First-principles data

r²SCAN predicts that the (-111) surface of triclinic tantalum tungsten nitride Ta35WN18 (P1, No. 1) has a surface energy of 2.8 J m-2.
r²SCAN gives the (10-11) surface of hexagonal Ta2SiC (P63/mmc, No. 194) a surface energy of 2.4 J m-2.